- orthorhombic Sr2La2O5 (Cmce): HSE06, on the structure from r²SCAN+rVV10 ε∞ (HSE06) 4.01
- KHoW2O8 (C2/c): HSE06, of the electrons alone, at long wavelengths Δn 0.070, index of refraction 1.953
- cubic Mg3ZnTe4 (P-43m), temperature: 300, grain: 20: Boltzmann equation in PET-MAD, on a structure that the potential relaxed and DFT didn't wave-like tunneling fraction of κL at 300 K from the Boltzmann transport equation with a machine learning potential 1.13 %, relative contribution of four-phonon processes to the scattering of heat-carrying modes at 300 K, from the Boltzmann transport equation with a machine-learned potential 19.4 %, Λ at κ_cum/κL = 0.5 (MLP-based phonon BTE, 300 K) 202.3 nm, aa component of the lattice thermal conductivity tensor at 300 K (phonon Boltzmann equation, ML interatomic potential) 12.60 W m-1 K-1, MLIP-BTE κl ∥ b at 300 K 12.60 W m-1 K-1, κph ∥ c (300 K, BTE, ML potential) 12.60 W m-1 K-1
- huntite-type GdGa3(BO3)4: DFT (r2SCAN) heat of formation -2.58 eV per atom